Computed values

Within DFT (PBEsol), ordered Ba$_{0.375}$Sr$_{0.625}$Pb$_2$ (Pm, monoclinic) (in the Ba$_3$Sr$_5$Sn$_{16}$ lattice) (remark: doubtful: the result may have an error that comes from the set-up or the analysis) is found to have a first-shell ⟨d⟩ at the Pb site of 3.319 Å.